{"formula": "F-covered Al3Ti(110) surface with Al termination (atomic F adlayer)", "case": "supercell area of 1.4 nm²", "xc": "rev-vdW-DF2", "remark": "lies above a mixture of thinner and denser layers in rev-vdW-DF2", "work function at an adsorbate density of 2.1 nm⁻² [eV]": 4.47, "mean Bader charge per adsorbate at 2.1 per nm² [e]": -0.98, "work function at an adsorbate density of 4.3 nm⁻² [eV]": 4.62, "mean Bader charge per adsorbate at 4.3 per nm² [e]": -0.98}
{"formula": "Zr5Pb3Si", "sg": "P63/mcm", "case": "r2SCAN structure", "xc": "r2SCAN with spin–orbit coupling", "(ρ₀λ)_a, constant mean free path [×10⁻¹⁶ Ω m²]": 32.2, "ρ₀λ product along c (constant mean free path approximation) [×10⁻¹⁶ Ω m²]": 16.4, "ρλ (constant λ, from direction-averaged σ) [×10⁻¹⁶ Ω m²]": 24.3}